Calculated properties

With revTPSS, we obtain for Zn2STe (space group P3m1, #156) (+1% axial strain in the [11-20] direction) a calculated Eg^dir of 0.501 eV.

Calculations on GaAl5SbAs5 (space group P3m1, #156) with TPSSh yield a calculated Eg^dir of 0.885 eV.

With WC, we obtain for BeZnSe2 (space group Pmc21) a calculated Eg^dir of 2.180 eV.

With AM05, we obtain for KRbLi2ZrTe4 (space group P2, #3) a calculated Eg^dir of 1.591 eV.

Calculations on GaN (gallium(III) nitride) (space group R3m, #160) (biaxially strained by +0.8% in the (0001) plane) with HSE06 hybrid DFT yield a calculated Eg^dir of 2.954 eV. In the lab, unstrained GaN (P63mc) shows a band gap of 3.5 eV (bulk).

Calculations on ZnGeN2 (zinc germanium dinitride) (space group I-42d, #122) with GW (G0W0 from r2SCAN) yield a calculated Eg^dir of 3.039 eV. Measurements on ZnGeN2 (orthorhombic, Pna21) find a band gap of 3.3 eV (direct).

Calculations on Al3PAs2 (space group P3m1, #156) (keeping the Al3PSb2 lattice) with HSE06 hybrid DFT yield a calculated Eg^dir of 1.721 eV.

Calculations on Ba2HgO2Cl2 (space group C2/m, #12) with evGW@r2SCAN yield a calculated Eg^dir of 6.817 eV.

With DD-r2SCANH, we obtain for TiRhAs (space group F-43m, #216) a calculated Eg^dir of 2.309 eV.

Calculations on ZnAlSiN3 (space group P21, #4) with evGW0@r2SCAN yield a calculated Eg^dir of 5.817 eV.

Calculations on NaP3 (space group I4/mcm) with M06-SX yield a calculated Eg^dir of 1.512 eV.

Calculations on Cs4TlF5 (space group I4, #79) with r2SCAN meta-GGA yield a calculated Eg^dir of 5.255 eV.

Calculations on HOF (space group P212121, #19) (P = 1 GPa) with HLE17 yield a calculated Eg^dir of 4.652 eV.

Calculations on Tl2PtF6 (space group Fm-3m, #225) (keeping the Cs2PtF6 lattice) with rev-vdW-DF2 yield a calculated Eg^dir of 2.496 eV.

Calculations on LiCu2SbS4 (space group I-42m, #121) with HSE06 hybrid DFT yield a calculated Eg^dir of 1.503 eV, a mh* (harmonic average over directions) of 0.515 m_0, a Voigt–Reuss–Hill shear modulus of 23.70 GPa, a Hill-averaged Young's modulus of 61.80 GPa, a C11 of 68.70 GPa and a C12 of 40.30 GPa.

Calculations on SrGa2SiN4 (space group I-42m, #121) with M05-2X yield a calculated Eg^dir of 6.071 eV.